Simulation summary

| formula | space group | system | method | remark | result |
|---|---|---|---|---|---|
| Tb9V3RePd | Pm | - | PBE | - | unit-cell parameter a 9.486 Å; lattice constant b 8.946 Å; unit cell dimension c 9.530 Å; ∠(a, c) of the conventional cell 119.8 degrees |
| InCuSn | I4/mmm | - | PBE+D3(BJ) | doubtful: it includes the strain energy of another functional's geometry | E<sub>f</sub> 0.10 eV per atom |
| GaAl | C2/m, no. 12 | biaxially strained by +3% in the (001) plane | PBEsol | - | volume per atom 17.5 Å^3/atom |
| cubic perovskite yttrium orthoaluminate | - | - | PBE | - | computed band gap 2.88 eV |